First-principles data

zinc-blende gallium monophosphide, I atom occupying a P lattice site (IP); HSE06 hybrid DFT; distance from the I atom to its nearest neighbour, Ga (charge +2) 2.74 Å; displacement of the I atom from the lattice site (charge +2) 0.03 Å; distance from the I atom to its nearest neighbour, Ga (charge +1) 2.74 Å; displacement of the I atom from the lattice site (charge +1) 0.22 Å; distance from the I atom to its nearest neighbour, Ga (charge 0) 2.74 Å; displacement of the I atom from the lattice site (charge 0) 0.32 Å